| Compound | Space group | System | Method | Remark | Result | measured |
|---|---|---|---|---|---|---|
| amorphous Si₃N₄ surface with 4.3 NH₂ nm⁻² and 4.3 NH nm⁻² | - | (1,3-cyclohexadiene)(p-cymene)ruthenium adsorbed, simulation cell cross-section 1.16 nm² | rev-vdW-DF2//r2SCAN+rVV10 | not checked against measurements; one patch of a glass that a learned potential made; the slab has a lower form | molecular adsorption energy (negative if bound) -0.89 eV | - |
| amorphous InGaZnO₄ slab with an areal density of 6.9 OH per nm² | - | etch step HBr(g) → Br (held as an anion, near the surface but with no covalent bond to it) + H (on 1 O) (HBr splitting its H-Br bond, starting over Ga and O), 1.16 nm^2 surface supercell | r2SCAN+rVV10 | not checked against measurements; one patch of a glass that a learned potential made; other bonds change too; the surface is metastable, as it has a lower form | energy of the same dissociation (from the separated reactants to its lowest product found, which may be bonded otherwise than in the equation) -2.05 eV | - |
| wurtzite GaN | P63mc | Si on N's site, net spin 2 μB at charge +1 and 1 μB at charge 0 | DD-r2SCAN | one charge is never the lowest (negative U); the same atoms are lower as another defect | transition level above valence band (+1/0) 1.41 eV; transition level below conduction band (+1/0) 2.28 eV | GaN (P63mc): defect level below the conduction band 30 meV (for Si, donor, Hall effect and photoluminescence); GaN (wurtzite, P63mc): defect level below the conduction band 29 meV (for Si, donor, infrared spectroscopy) |
| BH₃ adsorbed on Cl-precovered Rh(111) with 7.0 Cl atoms per nm² | - | cell cross-section 1.01 nm^2 | rev-vdW-DF2 | - | net Bader charge on the adsorbate 0.07 e; work function change on adsorption 0.10 eV; highest harmonic wavenumber of the adsorbate 2494 cm-1 | - |
| fourth transition state in the aqueous cleavage of the Si-O bond of Si(OH)F2-OSiH3 (a cluster model of SiO2) by NH3 | - | 3 further explicit waters, etchant at 1 mol/L, associative path; at this point: Si-O breaks | B3LYP-D4/C-PCM | - | Si-O distance (bond to the leaving group) 2.692 Å; magnitude of the imaginary frequency 135 cm-1 | - |
| amorphous gallium-zinc oxide (1:2 Ga:Zn) | - | Zn atom (bonded to 4 O; 3.72 Å from the defect) at an O vacancy (charge 0; the missing O was bonded to 4 Zn; nearest metals Zn at 1.5 Å, Zn at 1.5 Å, Zn at 1.8 Å, Ga at 2.9 Å and Zn at 3.0 Å) | r²SCAN | such values missed their lab check; a learned potential made the glass | quadrupole coupling C_Q of ⁶⁷Zn -8.7 MHz; field-gradient asymmetry η 0.84 | - |
| bare RuAl (110) substrate | - | C atom (bonded to 3 H and Pt) of intact adsorbed Pt(MeCp)Me3, adsorption density 1.00 nm⁻² | r2SCAN ΔSCF on r2SCAN+rVV10 geometries | its lab check passed, but had no case like this; partly dissociated, with a bond stretched by over 18%; at best metastable, as a reacted form is lower | core-level C 1s binding energy (from the Fermi level, calibrated to one measured line) 283.46 eV | - |
| gas-phase reaction Ti(MeCp)(NMe2)3 → Ti(MeCp)H(NMe2)2 + MeN=CH2 | - | - | PBE0-D3(BJ) | not checked against measurements | activation enthalpy at 298 K (one step) 211.0 kJ/mol; activation entropy at 298 K and 1 bar (one step) -25 J/(mol K) | - |